First-principles data

At the HSE06 hybrid DFT level, Tl2MnF4 (I4/mmm) (on the lattice of Cs2MnF4) shows a maximum local spin moment of 4.643 μB.
According to rev-vdW-DF2, Sc2H2FBr3 (P3m1) (+6.75% [11-20]/[0001] shear strain) has a strain energy per atom of 1.441 meV atom⁻¹ and a shearing stress (τ) of 0.341 GPa.
At the HISS level, TaIrCo4 (F-43m) (+0.75% isotropic strain within the (001) plane) shows a net magnetization of 1.3 μB per atom.
At the GGA-PBEsol level, BaYCuTe3 (Cmcm) shows an E_form of -1.3 eV per atom.
Experimentally, CdSnP2 (chalcopyrite, I-42d) has a density of 4.85 g/cm³ (298 K, X-ray). At the r2SCAN meta-GGA level, CdSnP2 (Amm2) shows a mass per unit volume of 4.717 g/cc, an average distance from each atom to its closest neighbor of 2.506 Å, a lattice parameter along the a axis of 8.385 Å, a b of 8.329 Å and a c lattice constant of 11.82 Å.
At the GGA-PBEsol level, Ni4BPb (P4/mmm) (remark: without LO-TO splitting) shows a highest phonon wavenumber at q = 0 (without LO–TO splitting) of 519 cm⁻¹.
At the WC level, VMn2 (Fd-3m) shows a volume of 12 A^3/atom.
At the HSE06 hybrid DFT level, Cs4Ag2AsSb (Amm2) shows a calculated minimum direct band gap of 1.658 eV.
At the r²SCAN+D3(BJ) level, C12H8AuN5O3 (C2) (-1.5% isotropic strain within the (001) plane) shows a distance from carbon to the furthest atom in its first coordination sphere of 1.419 Å.
According to r2SCAN meta-GGA, BaCaP (P4/nmm) has an electronic DOS in a window of about ±0.2 eV centered on the Fermi energy of 1.016 states/eV per atom.
According to GGA-PBEsol, Cu5Hg (Cmmm) (remark: without LO-TO splitting) has a highest phonon wavenumber at q = 0 (without LO–TO splitting) of 220 cm⁻¹.
At the r²SCAN+rVV10 level, C10H12N2 (P21/c) (at 0.5 GPa) shows an electron band mass of 1.32 m0.